Computed values

1. Nb₂Cu (space group P4/mmm), on the lattice of Ga2Cu: DFT-PBEsol average nearest-neighbor distance ⟨d_NN⟩ 2.503 Å, mean distance d_avg of the 4 nearest atoms from the Nb site 2.503 Å
2. PtSe₂, ultrathin sheet, on the lattice of HfSe2: DFT-PBE average nearest-neighbor distance ⟨d_NN⟩ 2.535 Å, vertical distance between the top and bottom atoms 2.591 Å, mean distance d_avg of the 6 nearest atoms from the Pt site 2.535 Å
3. Zr2Ti3N5 (space group R-3m), +3% biaxial strain in the (0001) plane, other dimensions held: DFT-PBEsol average nearest-neighbor distance ⟨d_NN⟩ 2.203 Å, distance from nitrogen to the closest atom in its first coordination shell 2.173 Å, distance from nitrogen to the furthest atom in its first coordination sphere 2.274 Å
4. SnGeO4 (space group Cmmm), +4.5% uniaxial strain along [100], other dimensions held: DFT-PBEsol average nearest-neighbor distance ⟨d_NN⟩ 1.974 Å, distance from germanium to the closest atom in its first coordination shell 1.940 Å, distance from germanium to the furthest atom in its first coordination sphere 1.977 Å
5. Ca₃CdF₈ (space group Cmmm), on the lattice of Ca3MgF8: DFT-PBE average nearest-neighbor distance ⟨d_NN⟩ 2.326 Å, mean distance d_avg of the 8 nearest atoms from the Cd site 2.335 Å
6. TaNbP₂ (space group Imm2), +1% biaxial strain in the (010) plane, other dimensions held: DFT (LDA) average nearest-neighbor distance ⟨d_NN⟩ 2.521 Å, distance from niobium to the closest atom in its first coordination shell 2.524 Å, distance from niobium to the furthest atom in its first coordination sphere 2.528 Å
7. HfZr₃O₈ (space group P4̄m2), +5.4% shear strain between [110] and [001]: DFT-PBEsol average nearest-neighbor distance ⟨d_NN⟩ 2.066 Å, distance from hafnium to the closest atom in its first coordination shell 2.056 Å, distance from hafnium to the furthest atom in its first coordination sphere 2.071 Å
8. LuGaO₃ (space group P6₃/mmc), +0.75% shear strain between [0001] and [11-20]: DFT-PBE average nearest-neighbor distance ⟨d_NN⟩ 2.010 Å, distance from oxygen to the closest atom in its first coordination shell 1.931 Å, distance from oxygen to the furthest atom in its first coordination sphere 2.010 Å